[r2SCAN+rVV10] hydroxylated (101) surface of α-cristobalite SiO2 with 4.9 single silanol groups nm⁻², etch step (*O)3Si(OH) + HF(g) + HF(g) → (*O)2SiF(OH) + *OH + HF(g) (HF breaking the Si-O back bond, with a second HF as the proton's relay), 1.63 nm² cell (remark: not checked against measurements; a better way to the gas may need less): product desorption energy = 0.62 eV
[r2SCAN+rVV10] Si(110) with a monolayer of H (one on each outermost Si atom), etch step (*Si)(*SiH)2SiH + HBr(g) → (*Si)(*SiH)2SiBr + H2(g) (HBr replacing H), 1.25 nm² cell (remark: not checked against measurements; includes a rearrangement after desorption): desorption energy of the gas-phase product = -0.77 eV
[RPBE//r2SCAN+rVV10] m-HfO2(-111) surface with mixed hydroxylation, 2.3 bridging and 2.3 terminal OH per nm², reaction O-H* + (O)2Hf(NMe2)2* → (O)3Hf(NMe2)* + HNMe2 (later ligand exchange; following O-H* + Hf(NMe2)4 → O-Hf(NMe2)3* + HNMe2 and then O-H* + O-Hf(NMe2)3* → (O)2Hf(NMe2)2* + HNMe2; the grafted Hf is bonded to four O of the surface), 1.31 nm² cell (remark: not checked against measurements; may be largely strain): desorption energy of the gaseous product = 1.01 eV
[rev-vdW-DF2//r2SCAN+rVV10] H-covered Si(001)-2×1 with unrebonded SB steps, reaction H* + H* → H2(g) (recombinative desorption) at two neighbouring atoms of a step's edge (Ge-H and Ge-H), 4.73 nm² cell (remark: not checked against measurements; a state with two lone dangling bonds may have a lower, spin-polarized form; includes a rearrangement after desorption; its electronic state is in doubt): desorption energy of the gaseous product = 0.10 eV